DFT results

Crystal  Case  Functional  Remark  Result
the reaction HCl* → Cl* + H* on Mo(110) precovered with 8.0 N per nm²  1.12 nm² cell  r²SCAN+rVV10//rev-vdW-DF2  the same calculation in rev-vdW-DF2 missed its lab check on clean surfaces' barriers; an adsorbed state may be short-lived  energy barrier for the surface reaction from the adsorbed initial state 0.54 eV
dissociation of adsorbed CH3NH2 into adsorbed CH3NH and H on the Al/Co-terminated CoAl(110) surface  -  r²SCAN+rVV10//rev-vdW-DF2  the same calculation in rev-vdW-DF2 missed its lab check; the slab's lower magnetic state isn't used  energy barrier for the surface reaction from the adsorbed initial state 0.96 eV; TS energy vs. gas-phase reactant -0.33 eV
loss of one H atom from adsorbed CH3CH to the Ir(111) surface, leaving CH2CH* and H*  -  optB88-vdW//rev-vdW-DF2  the same calculation in rev-vdW-DF2 missed its lab check  energy barrier for the surface reaction from the adsorbed initial state 0.43 eV
reaction Si2* → 2 Si* on Co/Si-terminated CoSi(100)  -  optB88-vdW//rev-vdW-DF2  the same calculation in rev-vdW-DF2 missed its lab check; the saddle has no imaginary mode on a rigid slab; the top lies below the separated reactants or products  energy barrier for the surface reaction from the adsorbed initial state 0.27 eV
reaction Ir(Me-amd)(CO)2* → Ir(CO)2* + Me-amd* on Si-terminated IrSi(011) (axes b < a < c)  Me-amd: N,N'-dimethylacetamidinate  r²SCAN+rVV10//rev-vdW-DF2  the same calculation in rev-vdW-DF2 missed its lab check  energy barrier for the surface reaction from the adsorbed initial state 0.24 eV; TS energy vs. gas-phase reactant -3.90 eV
SiH2I2* → SiHI2* + H* on Si-terminated tetragonal MoSi2(112) with 16.9 preadsorbed Si atoms/nm²  1.24 nm² surface supercell  rev-vdW-DF2  this method missed its lab check on clean surfaces' barriers; the surface itself rearranges; the layer rearranges into a lower form than its reference; the layer has a lower arrangement that the search missed; counts from the reactant's rearranged layer; a lower path, on which other bonds change too, may exist  energy barrier for the surface reaction from the adsorbed initial state 0.26 eV; ETS − E(separately adsorbed products) 1.64 eV
the reaction CH3C(CH2)CH2* → tmm* + H* on N-terminated ε-TaN(10-11)  tmm: trimethylenemethane  rev-vdW-DF2  this method missed its lab check  energy barrier for the surface reaction from the adsorbed initial state 0.62 eV
the reaction cyclo[C(CH(CH3)2)CH2CH2CH(CH3)CHCH]* → cyclo[C(CH(CH3)2)CH2CH2C(CH3)CHCH]* + H* on Ru(10-11)  -  RPBE//rev-vdW-DF2  -  energy barrier for the surface reaction from the adsorbed initial state 0.19 eV
the reaction cyclo[CH(SiCl2)CHCHCHCH]* → cyclo[CH(SiCl)CHCHCHCH]* + Cl* on Sc/Si-terminated ScSi(010) (axes c < a < b)  -  RPBE//rev-vdW-DF2  the program warned about an electronic state; the saddle is mainly another motion than the bond's breaking; further bonds break past the saddle  energy barrier for the surface reaction from the adsorbed initial state 0.52 eV
reaction HCOOH* → CHOH* + O* on Rh(211) precovered with 1.7 hfac per nm²  1.78 nm² cell, hfac: hexafluoroacetylacetonate  rev-vdW-DF2  this method missed its lab check on clean surfaces' barriers; the search may have missed a lower arrangement of the layer  energy barrier for the surface reaction from the adsorbed initial state 1.11 eV; ETS − E(separately adsorbed products) 1.00 eV
dissociation of adsorbed CH3CH2CH into adsorbed CH3CH2C and H on the N/Ti-terminated TiN(100) surface  -  rev-vdW-DF2  this method missed its lab check  energy barrier for the surface reaction from the adsorbed initial state 0.97 eV
H loss from adsorbed CH2NCH2 to give CH2NCH* and H* on β-Mo2N(001) with Mo/N termination  -  r²SCAN+rVV10//rev-vdW-DF2  the same calculation in rev-vdW-DF2 missed its lab check; the program warned about an electronic state  energy barrier for the surface reaction from the adsorbed initial state 0.47 eV
reaction Al(EtCp)I2* → AlI2* + (EtCp)* on Al/Ir-terminated IrAl(110)  -  rev-vdW-DF2  this method missed its lab check; the barrier may be too low, as DFT didn't follow the whole path; the barrier may be far too high, as the path may not begin at the reactant's lowest pose  energy barrier for the surface reaction from the adsorbed initial state 0.91 eV; TS energy vs. gas-phase reactant -2.75 eV
loss of one H atom from adsorbed CH3NC(CH3)NCH to the Ni(111) surface, leaving CH3NC(CH3)NC* and H*  -  RPBE//rev-vdW-DF2  -  energy barrier for the surface reaction from the adsorbed initial state 0.31 eV
SiCl3N(C(CH3)(NCH3))(CH3)* → Me-amd* + SiCl3* on the Si-terminated NiSi2(111) surface  Me-amd: N,N'-dimethylacetamidinate  rev-vdW-DF2  this method missed its lab check; a lower, chelated state may have been missed; only an estimate, as no saddle converged  energy barrier for the surface reaction from the adsorbed initial state 0.99 eV
surface reaction CHC(ads) → CH(ads) + C(ads) on Si-terminated PtSi(011) (lattice constants b < a < c)  -  rev-vdW-DF2  this method missed its lab check; the surface itself rearranges; only an estimate, as no saddle converged  energy barrier for the surface reaction from the adsorbed initial state 2.66 eV